Computed values

Crystal	Symmetry	Case	Method	Remark	Work function φ [eV]
ZnRu6V5	Cmmm, no. 65	(010) face, 6.3 Å thin film	DFT-LDA	-	4.94
Pt3MgO8	R-3m, no. 166	isolated sheet, 1 monolayer	rVV10	-	7.52
AuBa2O4	I4/mmm, no. 139	(001) face, 6.4 Å thin film	r2SCAN meta-GGA	doubtful	3.11
InPdPtLa	-	(10-10)-oriented film, with a thickness of about 8 Å	DFT (PBEsol)	-	3.53
Ni2Ti	P63/mmc, no. 194	(10-10) face, 8.1 Å thin film	r²SCAN+rVV10	-	4.26
AlZn2Au4Mg	R-3m, no. 166	(10-10) face, 5.2 Å thin film	r2SCAN meta-GGA	-	4.54
AlZn2Cu	-	(100)-oriented film, ≈9-Å-thick layer, indices in the ordered crystal's lattice basis	MS-PBEl	-	4.42
Pd3Mo2	-	(001)-oriented film, t_film ≈ 10 Å, surface ∥ parent {100}_cubic	DFT (PBEsol)	-	4.37
GaZnPdRh	-	(110)-oriented film, with a thickness of about 8 Å	SCAN+rVV10	-	5.00
SnZr4C2Sb	P-6m2, no. 187	(11-20) face, 8.4 Å thin film	r²SCAN+SOC	-	3.68
MgRh2Zn2	P4/mbm	(100) surface, 6.9 Å film	DFT-LDA	-	4.63
AgPdY2	P4/mmm, no. 123	(110) face, 9.9 Å thin film	r2SCAN meta-GGA	-	3.17
VLuO3	Pnma, no. 62	(001) face, 10.3 Å thin film	r2SCAN meta-GGA	-	3.54
ordered MoSSe0.5Te0.5	-	I-for-S substitution (I_S) (site 1 of 2) in a sheet, 1 out of 12	r²SCAN+SOC	doubtful	3.68
NbS2	P-6m2, no. 187	isolated sheet, 4-layer stack	rVV10	-	6.23
AlCo2Mo	P4/mmm, no. 123	(110) face, 9.5 Å thin film	MS1	-	4.58